First-principles data

- SnGe<sub>2</sub>SiO<sub>8</sub> in C2/m, (001) in-plane biaxial strain of +1%: DFT-PBEsol hole mass (harmonic mean over directions) 1.390 m_e, energy relative to the unstrained cell 2.165 meV/atom, mean in-plane stress, positive in tension 3.837 GPa
- In3GaTe2Se2, sheet, -1% uniaxial strain in its plane, at right angles to a shortest lattice vector: DFT-PBEsol (remark: doubtful) hole mass (harmonic mean over directions) 0.237 m_e